crystal & space group & system & method & remark & atomic spin population (Voronoi partitioning) [electrons] \\
\hline
baddeleyite-type hafnium oxide & - & $\mathrm{Ti_{Hf}}$–$\mathrm{N_{i}}$ pair, charge 0, spin 1/2, about C1 symmetry, nucleus: Hf with 6 O at 2.03 to 2.25 Å and 1 N at 2.24 Å, 2.24 Å from the atom with the most spin & PBEsol on HSE06 geometries & this charge is never the stable one & 0.008 \\
3C-silicon carbide & - & $\mathrm{C_{Si}}$–$\mathrm{O_{C}}$ pair, 3C polytype, charge +1, spin 1/2, about C3v symmetry, nucleus: C with 4 Si at 1.88 to 1.89 Å, 4.4 Å from the atom with the most spin, mean of 3 alike & r2SCAN on HSE06 geometries & - & 0.013 \\
diamond-cubic Ge & Fd-3m & Cd on Ge's site, at the measured lattice, charge -1, spin 1/2, about Cs symmetry, nucleus: Cd with 4 Ge at 2.51 to 2.58 Å, part of the defect, 2.58 Å from the atom with the most spin & PBEsol on HSE06 geometries & probably depends on the cell's size; sensitive to the k-mesh & 0.058 \\
HfSiO4 & I41/amd & Al on Si's site next to Y on Hf's site, charge -1, spin 1/2, about Cs symmetry, nucleus: Al with 4 O at 1.70 to 1.79 Å, part of the defect, 1.79 Å from the atom with the most spin & r2SCAN on HSE06 geometries & - & -0.008 \\
β-silicon nitride & P6$_{3}$/m & $\mathrm{Ag_{i}}$ center, charge 0, spin 1/2, about C3h symmetry, nucleus: Si with 4 N at 1.72 to 1.77 Å, 2.71 Å from the atom with the most spin, mean of 3 alike & r2SCAN on HSE06 geometries & - & 0.016 \\
HfZrO$_{4}$ (HZO) & Pc & $\mathrm{F_{O}}$–$\mathrm{Y_{Zr}}$ pair, polar orthorhombic phase, Hf and Zr in alternate (001) planes, charge -1, spin 1/2, on the O site with 1 Hf and 2 Zr at a mean 2.11 Å, about C1 symmetry, nucleus: Hf with 7 O at 2.06 to 2.23 Å, 3.39 Å from the atom with the most spin & DD-PBE0 on HSE06 geometries & this charge is never the stable one & 0.020 \\
silicon-I & - & $\mathrm{Te_{Si}}$–$\mathrm{O_{i}}$ pair, charge +1, spin 1/2, about Cs symmetry, nucleus: Si with 4 Si at 2.35 to 2.36 Å, 5.78 Å from the atom with the most spin, mean of 2 alike & r2SCAN on HSE06 geometries & probably depends on the cell's size & 0.006 \\
wurtzite AlN & P63mc & Ca on Al's site next to Ti on Al's site, charge +1, spin 1/2, about C1 symmetry, nucleus: Ti with 4 N at 1.85 to 1.93 Å, part of the defect, 4.76 Å from the atom with the most spin & DD-PBE0 on HSE06 geometries & - & 0.000 \\
bixbyite indium oxide & - & $\mathrm{Mg_{In}}$–$\mathrm{N_{O}}$ pair, charge +1, spin 1/2, on the In site with 6 O at a mean 2.19 Å, about C1 symmetry, nucleus: In with 5 O at 2.12 to 2.24 Å and 1 N at 2.29 Å, 2.29 Å from the atom with the most spin & r2SCAN on HSE06 geometries & - & -0.003 \\
cassiterite (tin dioxide) & - & $\mathrm{W_{Sn}}$ center, charge +1, spin 1/2, about D2h symmetry, nucleus: Sn with 6 O at 2.06 to 2.11 Å, 3.73 Å from the atom with the most spin, mean of 4 alike & r2SCAN on HSE06 geometries & sensitive to the k-mesh & 0.005 \\